First-principles data

Within r2SCAN, K2(OH)Br (P21/m) is found to have a potassium 3p occupation number per atom of 6.0, a centre of gravity of the occupied K 3p states with respect to the top of the valence band of -11.82 eV, an oxygen 2p occupation number per atom of 5.2, a centre of gravity of the occupied O 2p states with respect to the top of the valence band of -0.97 eV, a hydrogen 1s occupation number per atom of 0.3 and a centre of gravity of the occupied H 1s states with respect to the top of the valence band of -3.85 eV.
Within r2SCAN+rVV10, LaRhBi2 (P4/nmm) is found to have a worst-axis ρ0λ of 32.2 ×10⁻¹⁶ Ω m² and a current spin polarization of 16 %.
orthorhombic Y2CuSn6 (Cmmm) was studied in r2SCAN, where its orbital-resolved DOS at EF for Y 4d (eV⁻¹ per Y atom) equals 0.36, its orbital-resolved DOS at EF for Cu 3d (eV⁻¹ per Cu atom) equals 0.070, its orbital-resolved DOS at EF for Sn 5s (eV⁻¹ per Sn atom) equals 0.043 and its orbital-resolved DOS at EF for Sn 5p (eV⁻¹ per Sn atom) equals 0.23.
Na3Pb2NpS6 (C2/m) was studied in r2SCAN, where its mean Na Bader volume equals 9.8 Å³, its mean Pb Bader volume equals 24.3 Å³, its mean Np Bader volume equals 18.3 Å³ and its mean S Bader volume equals 32.5 Å³.
Within r2SCAN, Ti2Cd (I4/mmm) is found to have an ε″ (interband, 3 eV) of 15 and an ε″ (interband, 5 eV) of 6.8.
Within r2SCAN+SOC, cubic MgCoRuSn (F-43m) is found to have a magnetocrystalline anisotropy energy per unit volume of 0.28 MJ/m³ and a magnetocrystalline anisotropy energy of 0.11 meV per magnetic atom.
trigonal K3Li2VF8 (P-3m1) was studied in HSE06, where its theoretical band-gap energy equals 3.62 eV.
Within r2SCAN+SOC, triclinic C11H6F5NO2 (P-1) is found to have a spin-orbit-induced spin splitting in the valence band of 0.00 meV, a k-linear spin-splitting coefficient of the valence band of 0.00 eV Å, a conduction band spin-splitting energy of 0.00 meV and a linear spin-splitting coefficient of the conduction band of 0.00 eV Å.
Mn3OF5 (P-1) was studied in HSE06, where its theoretical band gap in one spin channel equals 6.34 eV.
Within r2SCAN, cubic MoFeSb (F-43m) is found to have a formation energy of 0.23 eV per atom.
monoclinic CsBaSiO3(OH) (P2_1) was studied in r2SCAN, where its abs(CQ) for Ba equals 71.0 MHz, its highest Ba NQR frequency equals 40.0 MHz, its electric field gradient Vzz at H equals 2.39 ×10²¹ V/m², its asymmetry parameter of the electric field gradient at H equals 0.12, its abs(CQ) for H equals 0.165 MHz and its highest H NQR frequency equals 0.129 MHz.
monoclinic La6As2Se3S (C2/m) was studied in r2SCAN+rVV10, where its position of the reflectivity dip equals 680 nm and its reflectivity at the dip equals 7 %.